Na3ZnO5P (space group P21/c) | r2SCAN | volumetric mass density 3.13 g/cm³ | energy relative to competing phases 46 meV atom⁻¹ | E_coh per atom 4.41 eV per atom
CeFe3Al2 (space group Cmmm) | r2SCAN | volume 16.4 Å3/atom
CaRb2H4 (space group I4/mmm) | r2SCAN | calculated direct band gap 3.77 eV
BiSmO (space group P4/nmm) | r2SCAN | formation enthalpy -2.33 eV per atom